DFT results

Compound, Case, Functional, Remark, Enthalpy change on sublimation at 298 K [kJ mol⁻¹]
solid Ba(C11H21N2)2 (C11H21N2 has SMILES CC(=CC(C)=NC(C)C)[N-]C(C)C), "molecular crystal, SG C2/c, 2 f.u./primitive cell, hypothetical packing modeled on the Sr analog", rev-vdW-DF2, this method missed its lab check on differences between like compounds; this functional's sublimation energies depend on the pseudopotentials, 148.4